Compound & Symmetry & Case & Functional & Remark & Result \\
\hline
MnFe14Co & Cmmm & -1% uniaxial strain along [100] & PBEsol & - & volume per atom 10.8 Å^3/atom \\
Cs2SiCl5Br & I4mm & - & PBEsol & - & calculated bandgap energy 2.77 eV \\
C10H6Br2AgI4N2 & #2 & pressure: 2 GPa & r2SCAN+D3(BJ)-ATM & doubtful: the average over energy may be far from the value at the Fermi level itself, and can even change the other way & DOS within ~0.4 eV of E_F 0.115 states/eV per atom \\
C3S8 & #2 & - & rVV10 & - & orientationally averaged effective hole mass (harmonic average) 1.278 m_e \\